DFT results

cubic C1 La3 Tl1 (space group Pm-3m, #221), neutral La self-interstitial, 35-atom supercell by WC => near-Fermi-level density of states (DOS, window half-width ≈ 0.4 eV) 0.705 states/eV per atom
tetragonal Au1 Pt3 Si4 Sr2 (space group P-4m2, #115), neutral Si monovacancy (site 2 of 3), 40-atom supercell by PBEsol => near-Fermi-level density of states (DOS, window half-width ≈ 0.4 eV) 0.466 states/eV per atom
tetragonal Hf1 N4 Ti4 (space group I4/m, #87), neutral Ti self-interstitial, 36-atom supercell by r2SCAN => near-Fermi-level density of states (DOS, window half-width ≈ 0.4 eV) 0.471 states/eV per atom
tetragonal Fe3 Ni1 (space group I4/mmm, #139), substitutional Au on the Fe site (site 1 of 2), 1 out of 27 by PBEsol => near-Fermi-level density of states (DOS, window half-width ≈ 0.4 eV) 1.243 states/eV per atom, degree of spin polarisation around E_F -16.07 %, largest atomic spin magnetic moment 2.514 μ_B
tetragonal Ag1 Al3 Au4 Ca2 (space group P-4m2, #115) by r2SCAN => near-Fermi-level density of states (DOS, window half-width ≈ 0.4 eV) 0.396 states/eV per atom
hexagonal Mo7 N8 Ti1 (space group P-6m2, #187), substitutional C on the N site (site 4 of 4), 3.12% C doping by r2SCAN => near-Fermi-level density of states (DOS, window half-width ≈ 0.4 eV) 0.422 states/eV per atom
monoclinic Mo1 S8 Sn1 Zr2 (space group C2/m, #12), neutral Zr self-interstitial, 24-atom supercell by r2SCAN => near-Fermi-level density of states (DOS, window half-width ≈ 0.4 eV) 0.399 states/eV per atom
cubic Al2 C1 Mo3 (space group P4_132, #213) by rMS-RPBEl => near-Fermi-level density of states (DOS, window half-width ≈ 0.4 eV) 0.646 states/eV per atom
trigonal Nb1 S7 Se1 Sn3 (space group P3m1, #156), substitutional Te on the Se site, 1 out of 4 by vdW-DF-cx => near-Fermi-level density of states (DOS, window half-width ≈ 0.4 eV) 0.202 states/eV per atom
Pd2Ag5 (space group C2/c) by HSE06 => near-Fermi-level density of states (DOS, window half-width ≈ 0.4 eV) 0.221 states/eV per atom
hexagonal C2 Ga1 Mo2 Ti1 (space group P6_3/mmc, #194), substitutional Cd on the Ga site, 1 out of 8 by r2SCAN => near-Fermi-level density of states (DOS, window half-width ≈ 0.4 eV) 0.408 states/eV per atom
Ru7Co (space group P-6m2), Fe substituting for Ru (site 4 of 4), 3.57% Fe by PBEsol (remark: doubtful) => near-Fermi-level density of states (DOS, window half-width ≈ 0.4 eV) 0.924 states/eV per atom, net spin magnetization integrated over the cell 5.775 μ_B
rhombohedral Cu3 O6 Ru1 (space group R-3, #148) by LDA => near-Fermi-level density of states (DOS, window half-width ≈ 0.4 eV) 0.668 states/eV per atom, degree of spin polarisation around E_F 4.32 %, largest atomic spin magnetic moment 0.573 μ_B
monoclinic Nb2 Ni1 S6 (space group C2/m, #12) by N12 => near-Fermi-level density of states (DOS, window half-width ≈ 0.4 eV) 0.188 states/eV per atom
hexagonal Ba3 O9 Ru2 Zr1 (space group P6_3/mmc, #194), substitutional S on the O site (next to 2 Ru), 1 out of 18 by PBEsol => near-Fermi-level density of states (DOS, window half-width ≈ 0.4 eV) 0.456 states/eV per atom
orthorhombic As4 Cu3 La2 Pd1 (space group C222, #21), substitutional Li on the Cu site (4-fold site), 1 out of 9 by r2SCAN => near-Fermi-level density of states (DOS, window half-width ≈ 0.4 eV) 0.291 states/eV per atom
Ta2MoSe4Te2 (space group P3m1), Cl substituting for Te (site 2 of 2), 1 in 8 by optB88-vdW (remark: doubtful: the cells may differ in a second way, such as a distortion that only some of them made, so their differences needn't come from the stated change) => near-Fermi-level density of states (DOS, window half-width ≈ 0.4 eV) 0.550 states/eV per atom
trigonal Ba1 Fe1 O6 Os1 (space group P312, #149), neutral interstitial F atom, 27-atom supercell by optB88-vdW (remark: doubtful) => near-Fermi-level density of states (DOS, window half-width ≈ 0.4 eV) 0.379 states/eV per atom, degree of spin polarisation around E_F -37.81 %, net spin magnetization integrated over the cell 3.531 μ_B, largest atomic spin magnetic moment 2.709 μ_B
trigonal In3 Ru2 Sc3 (space group P31m, #157), neutral antisite In on the Sc sublattice, 24-atom supercell by PBEsol => near-Fermi-level density of states (DOS, window half-width ≈ 0.4 eV) 0.678 states/eV per atom
Fr2CuF6 (space group Fm-3m) by PBEsol => near-Fermi-level density of states (DOS, window half-width ≈ 0.4 eV) 0.340 states/eV per atom, degree of spin polarisation around E_F 83.02 %, largest atomic spin magnetic moment 0.498 μ_B
orthorhombic In2 P1 Pt8 (space group Cmmm, #65), substitutional Ga on the In site, 1 out of 6 by PBEsol => near-Fermi-level density of states (DOS, window half-width ≈ 0.4 eV) 0.451 states/eV per atom
monoclinic Ca1 P2 Pd2 (space group P2/m, #10) by r²SCAN+SOC => near-Fermi-level density of states (DOS, window half-width ≈ 0.4 eV) 0.340 states/eV per atom
orthorhombic C3 Hf5 N3 Zr1 (space group Amm2, #38), neutral C monovacancy (next to 6 Hf), 24-atom supercell by r2SCAN => near-Fermi-level density of states (DOS, window half-width ≈ 0.4 eV) 0.253 states/eV per atom
YAlGe (space group I4/mmm), neutral Y vacancy, 30-atom cell by r²SCAN+rVV10 => near-Fermi-level density of states (DOS, window half-width ≈ 0.4 eV) 0.358 states/eV per atom
rhombohedral Ba1 Hf4 S8 (space group R-3m, #166), neutral Hf monovacancy (site 1 of 2), 26-atom supercell by HSE06 (remark: doubtful) => near-Fermi-level density of states (DOS, window half-width ≈ 0.4 eV) 0.298 states/eV per atom
tetragonal Cr1 Mn1 V2 (space group P4/mmm, #123), substitutional Zn on the Mn site, 1 out of 8 by r²SCAN+rVV10 => near-Fermi-level density of states (DOS, window half-width ≈ 0.4 eV) 0.676 states/eV per atom
tetragonal Ag4 Ta1 (space group I4/m, #87) by PBEsol => near-Fermi-level density of states (DOS, window half-width ≈ 0.4 eV) 0.695 states/eV per atom, Voigt–Reuss–Hill shear modulus 39.47 GPa, polycrystalline Young's modulus (Hill) 108.8 GPa, second-order elastic constant C11 187.7 GPa, second-order elastic constant C12 124.0 GPa, second-order elastic constant C13 135.4 GPa
trigonal Ge1 In2 S1 Te2 (space group P3m1, #156), neutral antisite Te on the S sublattice, 24-atom supercell by TASK => near-Fermi-level density of states (DOS, window half-width ≈ 0.4 eV) 0.272 states/eV per atom
β-Ti3Au by LDA => near-Fermi-level density of states (DOS, window half-width ≈ 0.4 eV) 1.047 states/eV per atom
cubic Cu6 Nb1 O8 (space group Fm-3m, #225) by r²SCAN+D3(BJ) => near-Fermi-level density of states (DOS, window half-width ≈ 0.4 eV) 0.474 states/eV per atom
cubic Pd2 Sn1 Tm1 (space group Fm-3m, #225) by r2SCAN => near-Fermi-level density of states (DOS, window half-width ≈ 0.4 eV) 1.464 states/eV per atom, degree of spin polarisation around E_F -70.52 %, largest atomic spin magnetic moment 1.642 μ_B
monoclinic ordered In0.25Al0.75BAs2 (space group Cm, #8), substitutional S on the As site (site 6 of 8), 1 out of 24 by r²SCAN+SOC => near-Fermi-level density of states (DOS, window half-width ≈ 0.4 eV) 0.104 states/eV per atom